DFT results

According to r²SCAN, Pd13Te3 (Fd-3m) has a bulk modulus K of 148 GPa.